DFT results

With rev-vdW-DF2, we obtain for Rh(CH2CHCH)/Rh(100) (remark: this method missed its lab check) a formation energy relative to Rh(s), CH4(g) and H2(g) of 2.83 eV.
Calculations on Cl on As's site in zinc-blende GaAs (F-43m) (net spin 0 μB at charge +2 and 1 μB at charge +1) with r²SCAN + one-dimensional multiphonon theory with HSE06 coupling (remark: one charge is never the lowest (negative U); one charge would lose its carrier to a band; such values missed their lab check badly, and real capture can be far faster) yield a direct non-radiative multiphonon capture cross-section for electrons at 300 K, defect initially in charge state +2 of 2.6e-14 cm².
Calculations on an ordered monolayer of the carboxylic acid C8H8O2 (R-COOH → RCOO* + H*, R = benzyl, H* on a surface anion) on Al2O3(0001) (α phase, clean surface) (3.41 molecules per nm², 2 per cell) with r²SCAN+rVV10 on rev-vdW-DF2 geometries (remark: not checked against measurements) yield a ΔE_rxn per molecule (vs uncoated surface + gas, negative if favourable) of -2.89 eV.
With r²SCAN on HSE06 geometries, we obtain for Li_Al–Ca_Al in AlN (aluminum nitride) (charge 0, spin 1/2, about C1 symmetry, nucleus: Li with 4 N at 1.87 to 2.04 Å, part of the defect, 2.04 Å from the atom with the most spin) (remark: the sign means little, as η is near 1) a nuclear quadrupole coupling constant of lithium-7 of 0.40 MHz.
Calculations on the hexagonal MoSi2(10-11) surface (Si-terminated) containing one Ni-on-Mo point defect at a depth of 2.4 Å with RPBE on rescaled rev-vdW-DF2 geometries (remark: the same calculation in rev-vdW-DF2 missed its lab check on pure metals) yield a substitutional defect formation energy E_f (μ_Ni from ferromagnetic bulk Ni, μ_Mo from bulk Mo) of 0.88 eV and a segregation energy ΔE_seg referenced to a like site 4.6 Å beneath the surface (negative values favour this site) of -0.71 eV.
Calculations on Nb on Hf's site next to interstitial F in monoclinic HfO2 (P21/c) (charge -1, spin 1/2, about C1 symmetry, nucleus: Hf with 7 O at 2.04 to 2.26 Å, 3.44 Å from the atom with the most spin) with DD-PBE0 on HSE06 geometries yield a spin density integrated over the atom's Voronoi cell of 0.004 electrons.
Calculations on a C atom (bonded to 3 H and C; one of 2 alike) of intact adsorbed iPrOH on hydroxylated wurtzite ZnO(0001), with 5.6 bridging OH per nm² (coverage 0.92 per nm²) with r²SCAN+rVV10 (remark: the slab has an unscreened polarization field; at best metastable, as a reacted form is lower; a bond of the surface opens) yield a bond distance R(C–H) of 1.09 Å, a bond length d(C-C) of 1.52 Å and a height h above the top non-H atom of the adsorbate-free slab of 3.0 Å.
With HSE06 on r²SCAN geometries, we obtain for a Zn atom (bonded to 4 O at 1.94 to 2.14 Å) in amorphous Ga-Zn oxide (Ga:Zn = 1:5) (defect-free, quenched sample 6) (remark: such values missed their lab check; a learned potential made the glass) a C_Q(⁶⁷Zn) of -18.9 MHz.
With r²SCAN + T-matrix and Boltzmann transport, we obtain for H on P's site in zinc-blende BP (F-43m) (charge +2, H relaxed off the site, no free-carrier scattering, 1e20 defects/cm³) (remark: this method missed its lab check on dopants that give free carriers) a relative decrease in lattice thermal conductivity κL at 300 K of 71 % and an excess thermal resistivity at 300 K of 5.2 m K/kW.
Calculations on an N atom (bonded to 3 Ti at 1.93 to 2.00 Å and 1 Hf at 2.08 Å; 2.3 Å from the defect's centre; 0.7 Å outside the electrode's outer plane that the polarization points towards) at interstitial F (1.6 Å into the electrode from the electrode's outer plane that the polarization points towards) in a stack of o-Hf0.5Zr0.5O2 layer with TiN(111) contacts on both sides and a surplus of 5.6 O atoms per nm² with LAK ΔSCF on r²SCAN geometries (remark: atoms' shifts narrowly missed their lab check; one small model of the interface; the oxide has a head-to-head domain wall; includes a wider rearrangement of the stack; atoms move off their sites; the defect has rebonded away from its first site) yield a N 1s BE (vs. EF, calibrated to one measured line) of 395.89 eV and a ΔEB(N 1s) relative to the electrode-interior average without the defect of -1.01 eV.
Calculations on the etch step (*Ge)(*Si)Si(OH)2 + H2O(g) + H2O(g) → (*Si)Si(OH)3 + *GeH + H2O(g) (H2O breaking the Si-Ge back bond, with a second H2O as the proton's relay; once the site has reacted with 1 H2O) on (2×1)-reconstructed Si0.5Ge0.5(100) surface with each dimer atom terminated by one hydrogen atom (at the Si that starts bonded to O at 1.64, O at 1.65, Si at 2.36 and Ge at 2.40 Å, whose 2.40 Å bond breaks, 1.22 nm² cell) with HSE06-D3(BJ)//r²SCAN+rVV10 (remark: its k-points omit Γ, so the gap may be too wide; one random arrangement of the alloy) yield a vacuum-referenced energy of the slab's lowest unoccupied state after reaction and desorption of any volatile product of -3.21 eV.
Calculations on heavily doped SiGe (F-43m) with 3.12% substitution of Ge by Cd ([Cd] = 7.3×10²⁰ cm⁻³) (ordered alloy, periodic array of neutral dopants, at the undoped r2SCAN lattice, no spin-orbit coupling) with TASK on r²SCAN geometries (remark: not checked against measurements) yield a distance of EF below the VB edge (undoped host, equal number of holes, jellium countercharge) of 0.498 eV.
Calculations on a Ga atom (bonded to 4 O; 3.23 Å from the defect) at an O vacancy holding one H (charge +1; as H on metal; the missing O was bonded to 1 In, 1 Ga and 1 Zn; nearest metals Ga at 1.7 Å, In at 2.0 Å, Zn at 3.2 Å, Ga at 3.2 Å and In at 3.7 Å) in amorphous In-Ga-Zn oxide (In:Ga:Zn = 3:2:1) with r²SCAN (remark: such values missed their lab check; a learned potential made the glass; includes a lasting rearrangement of the glass) yield a ⁷¹Ga QCC (C_Q) of 16.8 MHz and an EFG asymmetry parameter η of 0.77.
With ωB97M-V/SMD//B3LYP-D4, we obtain for the second reaction intermediate (IM2) in the aqueous-phase Ge–Si scission of the SiGe model cluster Ge(SiH3)(OH)2-SiH3 by HF (6 further explicit waters, etchant at 1 mol/L, associative path; at this point: with the bond broken and a new group on the center) a net atomic charge of the germanium centre from intrinsic atomic orbitals of 1.35 e, a net atomic charge of the leaving Si from IAO population analysis of -0.25 e and a Wiberg bond order (WBO) of the new germanium–fluorine bond of 0.60.
Calculations on the transition state of the gas-phase protolysis Ir(EtCp)(CO)2 + N2H4 → Ir(NH2NH)(CO)2 + EtCpH (singlet path; EtCpH: 1-ethylcyclopentadiene) with ωB97X-D3(BJ) yield an absolute value of the imaginary frequency of 296 cm^-1 and a Hirshfeld charge of the first reactant fragment of 0.07 e.
Calculations on H_i–F_O in hafnon (HfSiO4) (charge +1, spin 1/2, about C1 symmetry, nucleus: O with 1 Si at 1.61 Å and 2 Hf at 2.15 to 2.25 Å, 2.06 Å from the atom with the most spin) with DD-PBE0 on HSE06 geometries (remark: this charge is never the stable one) yield a ¹⁷O Fermi contact term of -47.1 MHz, a ¹⁷O dipolar hyperfine coupling T (A∥ = a_iso + 2T) of -15.2 MHz, a ¹⁷O nuclear quadrupole coupling e²Qq/h of -3.01 MHz and a spin density integrated over the atom's Voronoi cell of 0.084 electrons.
Calculations on interstitial Ti diffusion in NbB2 (niobium boride) (P6/mmm, hexagonal) with r²SCAN yield a q_Bader(Ti) at the transition state of 0.81 e, a transition-state titanium magnetic moment of 0 μ_B, a relaxation volume ΔV_rel at the transition state of 22.2 Å³, a shortest Ti-B interatomic distance at the saddle point of 1.98 Å and a shortest Ti-Nb interatomic distance at the saddle point of 2.04 Å.
With DD-r²SCAN, we obtain for V_N–C_Si in beta-Si3N4 (on the N site with 3 Si neighbours at a mean 1.74 Å, net spin 1 μB at charge -2 and 0 μB at charge -3, in a metastable form at charge -3) (remark: the same atoms are lower as another defect; such values missed their lab check) a Franck–Condon relaxation energy in charge state -2 after a vertical transition from charge state -3 of 0.86 eV, a HR factor, q = -2, starting at the q = -3 geometry of 14, an effective harmonic phonon energy of the q = -2 potential energy curve in the -2/-3 configuration coordinate diagram of 54 meV, a Franck–Condon relaxation energy in charge state -3 after a vertical transition from charge state -2 of 0.70 eV, a HR factor, q = -3, starting at the q = -2 geometry of 12 and an effective harmonic phonon energy of the q = -3 potential energy curve in the -2/-3 configuration coordinate diagram of 49 meV.
Calculations on the aqueous HF + H3O⁺ etch step on an oxidized Ti nitride surface (cluster Ti(OH)3-NH2, Ti-N bond broken) (3 further explicit waters, etchant at 1 mol/L, its parts already together, a path on which the metal first binds the new group) with LC-ωPBE-D3(BJ)/SMD//B3LYP-D4 (remark: this method missed its lab check; includes the metal's uptake of water; the metal may hold too few waters) yield a free energy of the product complex with respect to the isolated reactants at 25 °C of -93.4 kJ mol⁻¹.
Calculations on the aqueous cleavage of the Si-H bond of SiF3-H by NH2O⁻ (3 further explicit waters, etchant at 1 mol/L, associative path) with ωB97M-V/C-PCM//B3LYP-D4 (remark: this method missed its lab check) yield a complexation free energy at 25 °C (reactant complex minus separated reactants) of 37.4 kJ mol⁻¹, a ΔG for forming the first intermediate, an adduct, from the separate reactants at 25 °C of -79.5 kJ mol⁻¹, a ΔG_TS2 relative to the free reactants (Si-O bond forming, T = 25 °C) of -60.8 kJ mol⁻¹, a free energy of intermediate 2 (an adduct) with respect to the isolated reactants at 25 °C of -60.7 kJ mol⁻¹, a G(TS3, H transfer) − G(isolated reactants) at 25 °C of -57.2 kJ mol⁻¹ and a relative free energy ΔG of the adduct INT3 at 25 °C with the separated reactants as reference of -75.2 kJ mol⁻¹.
Calculations on the decomposition of surface-bound SiHCl3 to surface-bound SiCl3 and H on Si-terminated MnP-type RhSi(011) (b < a < c) bearing a F precoverage of 10.1 per nm² (1.58 nm² cell) with RPBE//rev-vdW-DF2 (remark: the layer has a lower arrangement that the search missed; the surface itself rearranges; counts from the reactant's rearranged layer; the top may be too high, as its layer is in a higher form than the reactant's; may include a further rebuilding of the surface; any barrier to entering the layer is left out) yield a transition-state energy referenced to the vapor-phase reactant of 1.81 eV.
Calculations on amorphous W72B18N10 (a-W72B18N10) (melt-quenched, atoms at rest) with LDA + Kubo-Greenwood on PBEsol geometries (remark: the same calculation in r2SCAN missed its lab check on glasses; a learned potential made the glass) yield a ρ0 of 155 micro-ohm cm.
With LDA on r²SCAN+rVV10 geometries, we obtain for a short-circuited W(110)/wurtzite Al0.67Sc0.33N(0001)/W(110) capacitor (8 cation planes thick, ordered alloy with zigzag chains of the rarer cation, bcc W strained to fit the film, abrupt single-domain model, with 1 N added for each outermost cation at its top interface, polarized away from the top interface) (remark: not checked against measurements; an electrode reconstructed; includes any change in the interface's reconstruction) an uncorrected N incorporation energy at the stoichiometric interface, referenced to N2 at 0 K of -0.81 eV per N added.
Calculations on heavily manganese-doped GaN (P63mc, 2.78% of the gallium replaced, 1.2×10²¹ dopant atoms/cm³) (periodic array of neutral dopants, at the undoped r2SCAN lattice, site symmetry 3m, no spin-orbit coupling) with HSE06 on r²SCAN geometries (remark: not checked against measurements) yield a theoretical mean position of the lowest impurity band in the majority spin channel within the gap above E_VBM of 0.57 eV, a theoretical low-energy edge of the first majority-channel impurity band in the forbidden gap, referenced to the valence band edge of 0.48 eV, a theoretical upper band edge of the lowest majority-channel dopant band within the bandgap, referenced to the VBM of 0.62 eV, an occupation of the lowest majority-spin impurity-derived band between the VBM and CBM of 100 %, a localization on Mn of the lowest majority-spin impurity band in the gap of 39 % and a fraction on the neighbours of Mn of the lowest majority-spin impurity band in the gap of 36 %.